Relaxed structures from a DFT study of these cases:
- solid Cr(C10H9)2 (C10H9 has SMILES Cc1cc2cccc[c-]2c1); molecular crystal
- gaseous Cr(C10H9)2 (C10H9 has SMILES Cc1cc2cccc[c-]2c1)

They can include metastable forms, forms that only their symmetry keeps from distorting, and reference structures, such as a clean host or a free molecule. Many lattices were held, and may come from another functional.

The crystal (Cr(C10H9)2, net moment 8 μB), relaxed in rev-vdW-DF2 with the lattice free:
{"group": "P2_1/c", "cell": {"a": 8.674, "b": 7.695, "c": 11.626, "beta": 99.21}, "sites": [["C", "4e", 0.142, 0.7313, 0.7987], ["C", "4e", 0.1645, 0.1913, 0.9832], ["C", "4e", 0.1826, 0.6504, 0.2158], ["C", "4e", 0.2515, 0.6775, 0.8931], ["C", "4e", 0.3292, 0.1921, 0.0462], ["C", "4e", 0.3336, 0.5846, 0.2243], ["C", "4e", 0.389, 0.095, 0.1482], ["C", "4e", 0.406, 0.7404, 0.9036], ["C", "4e", 0.4481, 0.6404, 0.317], ["C", "4e", 0.4562, 0.2167, 0.5094], ["Cr", "2b", 0.5, 0, 0], ["H", "4e", 0.0227, 0.6808, 0.7883], ["H", "4e", 0.0897, 0.2234, 0.5274], ["H", "4e", 0.0936, 0.6104, 0.1432], ["H", "4e", 0.1129, 0.0602, 0.9801], ["H", "4e", 0.1594, 0.2377, 0.8931], ["H", "4e", 0.2189, 0.5883, 0.9583], ["H", "4e", 0.3213, 0.0082, 0.1952], ["H", "4e", 0.3633, 0.0094, 0.6609], ["H", "4e", 0.4472, 0.1353, 0.432]]}

A free molecule (20 C, 1 Cr and 18 H atoms, net moment 4 μB), relaxed in rev-vdW-DF2:
39
pbc="F F F"
H 3.348 -3.238 -2.039
H 1.493 -3.179 -3.677
H -3.348 3.238 2.039
H -1.493 3.179 3.677
H 2.975 -2.613 0.343
H -0.801 -2.492 -2.991
H -2.975 2.613 -0.343
H 0.801 2.492 2.991
H -1.533 -0.621 3.058
H -2.866 -0.579 1.881
H -2.469 -2.096 2.72
H 1.533 0.621 -3.058
H 2.866 0.579 -1.881
H 2.469 2.096 -2.72
H 0.874 -1.71 2.25
H -2.401 -1.605 -0.641
H -0.874 1.71 -2.25
H 2.401 1.605 0.641
C 2.354 -2.93 -1.708
C 1.298 -2.896 -2.64
C -2.354 2.93 1.708
C -1.298 2.896 2.64
C 2.151 -2.588 -0.373
C 0.012 -2.52 -2.262
C -2.151 2.588 0.373
C -0.012 2.52 2.262
C -2.036 -1.191 2.262
C 2.036 1.191 -2.262
C 0.321 -1.772 1.313
C -1.405 -1.717 -0.212
C -0.321 1.772 -1.313
C 1.405 1.717 0.212
C 0.857 -2.216 0.043
C -0.228 -2.182 -0.915
C -0.857 2.216 -0.043
C 0.228 2.182 0.915
C -1.082 -1.563 1.169
C 1.082 1.563 -1.169
Cr 0 0 0

A free molecule (20 C, 1 Cr and 18 H atoms, net moment 4 μB), relaxed in rev-vdW-DF2:
39
pbc="F F F"
H -1.794 -2 -3.552
H -3.616 -1.445 -1.97
H -2.472 1.865 -3.075
H -3.644 2.376 -0.955
H 0.536 -2.354 -2.75
H -3.175 -1.238 0.469
H -0.018 1.458 -3.115
H -2.404 2.483 1.201
H 2.875 -2.018 2.36
H 1.563 -1.616 3.502
H 1.804 -3.294 2.975
H 3.848 1.242 0.983
H 3.002 1.612 2.51
H 3.513 2.927 1.432
H 2.197 -2.444 -0.287
H -1.017 -1.476 2.511
H 2.396 1.381 -1.369
H 0.319 2.27 2.372
C -1.568 -1.919 -2.486
C -2.607 -1.609 -1.586
C -1.898 1.92 -2.147
C -2.565 2.204 -0.94
C -0.266 -2.123 -2.044
C -2.367 -1.495 -0.22
C -0.526 1.694 -2.177
C -1.878 2.271 0.267
C 1.835 -2.243 2.64
C 3.104 1.902 1.453
C 1.219 -2.169 0.108
C -0.477 -1.657 1.582
C 1.599 1.579 -0.652
C 0.506 2.05 1.321
C 0.003 -2.033 -0.664
C -1.064 -1.722 0.261
C 0.203 1.781 -0.975
C -0.484 2.066 0.265
C 0.897 -2.035 1.489
C 1.789 1.85 0.737
Cr 0.633 -0.044 0.524
